compound & symmetry & system & method & remark & shortest distance between two atoms [Å] \\
\hline
Au6In2Sn & C2/m & - & DFT-PBEsol & - & 2.813 \\
Ag4SiSe4 & #8 & - & DFT-r2SCAN & - & 2.298 \\
CuAu2Te4 & #12 & - & DFT-PBEsol & - & 2.675 \\
KAuCdS2 & #13 & - & DFT-HSE06 & - & 2.311 \\
Sr2AuN & #11 & - & DFT-PBEsol & - & 2.542 \\
CoVO4 & #12 & - & DFT-HSE06 & - & 1.612 \\
TaV5C4 & #12 & - & DFT-r2SCAN & - & 1.998 \\
CuP4 & #14 & - & DFT-r2SCAN & - & 2.195 \\
BaCuBSe3 & #12 & - & DFT-HSE06 & - & 1.921 \\
InAlTe3 & #14 & - & DFT-r2SCAN & - & 2.611 \\
W3Mo4 & C2/m & - & DFT-r2SCAN & - & 2.734 \\
Y2Ni2Cu3 & #12 & - & DFT-r2SCAN & - & 2.464 \\
Ba3In2Ge4 & #12 & - & DFT-r2SCAN & - & 2.697 \\
CsCl-type BeCu & - & (110) surface, slab thickness = 20.7 Å & DFT-r2SCAN & doubtful & 2.269 \\
UPb2TeO8 & #14 & - & DFT-HSE06 & - & 1.808 \\
Ba2CaMoO6 & #12 & - & DFT-PBEsol & - & 1.919 \\
FeCo4Ni & #156 & (11-20) surface, slab thickness = 6.1 Å & DFT-r2SCAN & - & 2.349 \\
HfTi2CrC4 & C2/m & - & DFT-r2SCAN & - & 2.120 \\
SrOsO3 & #12 & - & DFT-r2SCAN & - & 1.862 \\
YRhBi2 & #12 & - & DFT-PBEsol & - & 2.759 \\
Cs2Li3I5 & C2/m & - & DFT-HSE06 & - & 2.712 \\
Sc5CO5 & #12 & - & DFT-r2SCAN & - & 2.113 \\
Y5HfN6 & C2/m & - & DFT-r2SCAN & - & 2.298 \\
CsCuAs & #12 & - & DFT-r2SCAN & - & 2.317 \\